[HISS] an O vacancy with added 2 H near the interface of amorphous SiO2 on amorphous InGaZnO4 (model 2), 5.7 Å into the amorphous SiO2 from interface 2 (remark: one site in one model; the passivant doesn't stay bonded at the defect; includes a wider rearrangement of the stack; an unsure charge correction; not checked against measurements): ΔE_pass relative to H2 molecules, E_F at mid-gap of a-InGaZnO4 (negative = exothermic) = -3.24 eV
[HSE06 hybrid DFT] an In vacancy with added 2 H near the interface of amorphous HfO2 on amorphous In3GaZn2O8, 3.2 Å into the amorphous In3GaZn2O8 from interface 1 (remark: one site in one model; not checked against measurements): ΔE_pass relative to H2 molecules, E_F at mid-gap of a-In3GaZn2O8 (negative = exothermic) = -4.35 eV
[HSE06 hybrid DFT] an O vacancy with added H near the interface of SiO2 on Si(001) (model 2), 0.8 Å into the Si from interface 1 (remark: one site in one model; the passivant doesn't stay bonded at the defect; includes a wider rearrangement of the stack; not checked against measurements): energy change on passivation, with atoms exchanged with H2 molecules and the Fermi level at the centre of the silicon band gap (negative if energy is released) = 0.55 eV
[r2SCAN meta-GGA] Ge_Ga + H near the interface of amorphous Al2O3 on amorphous InGaZnO4, 2.2 Å from interface 1 on the amorphous InGaZnO4 side (remark: one site in one model; not checked against measurements): ΔE_pass relative to H2 molecules, E_F at mid-gap of a-InGaZnO4 (negative = exothermic) = -1.63 eV
[HISS] Si_Ga + H near the interface of amorphous Al2O3 on amorphous InGa3Zn2O8, 2.0 Å from interface 1 on the amorphous InGa3Zn2O8 side (remark: one site in one model; the passivant doesn't stay bonded at the defect; its depth differs with its charge; not checked against measurements): ΔE_pass relative to H2 molecules, E_F at mid-gap of a-InGa3Zn2O8 (negative = exothermic) = -1.77 eV